r2SCAN+rVV10//rev-vdW-DF2 gives the sublimation Ga2(tBu)4(C2H4N)2(s) → Ga2(tBu)4(C2H4N)2(g) (C2H4N has SMILES [CH-]=NC) (molecular crystal, space group P21/c, 2 formula units per primitive cell) (remark: the same calculation in rev-vdW-DF2 missed its lab check on differences between like compounds) a static sublimation energy (no vibrations) of 138.9 kJ/mol and a sublimation enthalpy at 298 K (estimated as the static energy minus 2RT) of 133.9 kJ/mol.

r2SCAN-D4//rev-vdW-DF2 predicts that the solid-to-gas transition of Nb₂Br₁₀ (crystalline molecular solid, P-1 symmetry, primitive-cell Z = 1) (remark: the same calculation in rev-vdW-DF2 missed its lab check on differences between like compounds) has a static sublimation energy (no vibrations) of 120.1 kJ/mol, a sublimation enthalpy at 298 K of 115.2 kJ/mol and a D4 dispersion part of the static sublimation energy of 76.6 kJ/mol.